TlSbTeO₆ (space group P312, no. 149), -2% biaxial strain in the (0001) plane / DFT (PBEsol) (remark: without LO-TO splitting) / highest phonon wavenumber at q = 0 (without LO–TO splitting) 668 cm^-1
MgZr₂Pd₃ (space group P4/mmm, no. 123) / HSE06 hybrid DFT / electronic DOS in a window of about ±0.2 eV centered on the Fermi energy 0.591 states/eV per atom